| crystal | symmetry | system | theory | remark | result |
|---|---|---|---|---|---|
| rutile iridium oxide (100) surface | - | 4.5 Å thick film | DFT (LDA) | - | density of states within about 0.2 eV of the Fermi level 0.943 states/eV per atom |
| MnPdTe2 | R3m, No. 160 | two-dimensional (2D) nanosheet, 3-layer-thick film | DFT-r2SCAN | - | density of states within about 0.2 eV of the Fermi level 0.442 states/eV per atom; spin polarisation near the Fermi level 27.56 %; largest spin moment on one atom 4.119 μB |
| LaNi4Zn2 | I4/mmm, No. 139 | - | DFT-r2SCAN | - | density of states within about 0.2 eV of the Fermi level 0.679 states/eV per atom |
| Ir3RhIn4 | I4/mmm | (100) surface, 9.1 Å film | DFT-r2SCAN | - | density of states within about 0.2 eV of the Fermi level 0.480 states/eV per atom |
| Cu2InRh | I-4m2, No. 119 | - | DFT (LDA) | - | density of states within about 0.2 eV of the Fermi level 0.343 states/eV per atom; mean Fermi velocity 7.436 10⁵ m/s |
| LaPd2Sn2 | C2/m, No. 12 | - | DFT-HSE06 | - | density of states within about 0.2 eV of the Fermi level 0.419 states/eV per atom |
| Co5Mn (101) surface | P4/mmm, No. 123 | 11.9 Å thick film | TASK | - | density of states within about 0.2 eV of the Fermi level 0.768 states/eV per atom; spin polarisation near the Fermi level -65.99 %; largest spin moment on one atom 3.651 μB |
| CoMnS3 (010) surface | P21/m, No. 11 | 11.4 Å thick film | DFT-r2SCAN | - | density of states within about 0.2 eV of the Fermi level 0.309 states/eV per atom; spin polarisation near the Fermi level 96.89 %; largest spin moment on one atom 3.717 μB |
| Au2CaMg | R-3m, No. 166 | - | PBEsol+D3(BJ) | - | density of states within about 0.2 eV of the Fermi level 0.458 states/eV per atom; mean Fermi velocity 7.553 10⁵ m/s |
| CN4Nb4Ta (110) surface | I4mm, No. 107 | 6.6 Å thick film | DFT-r2SCAN | - | density of states within about 0.2 eV of the Fermi level 0.499 states/eV per atom |
| Au2NiZn | - | film, in (110) orientation,, ca. 8 Å thick, outermost gold exchanged for palladium | TM | doubtful | density of states within about 0.2 eV of the Fermi level 0.591 states/eV per atom |
| AgPd4 (001) surface | Immm, No. 71 | 20.8 Å thick film | HISS | - | density of states within about 0.2 eV of the Fermi level 0.819 states/eV per atom |
| Ca2InIr2Sn3 (010) surface | Cm, No. 8 | 10.8 Å thick film | DFT-HSE06 | - | density of states within about 0.2 eV of the Fermi level 0.465 states/eV per atom |
| NSnTi2 | P63/mmc, No. 194 | - | DFT-HSE06 | - | density of states within about 0.2 eV of the Fermi level 0.537 states/eV per atom |
| CrNb3 (110) surface | Fm-3m, No. 225 | 11.2 Å thick film | DFT-r2SCAN | - | density of states within about 0.2 eV of the Fermi level 1.179 states/eV per atom |
| CaGe3V (11-20) surface | P63/mmc, No. 194 | 6.1 Å thick film | HISS | - | density of states within about 0.2 eV of the Fermi level 0.473 states/eV per atom |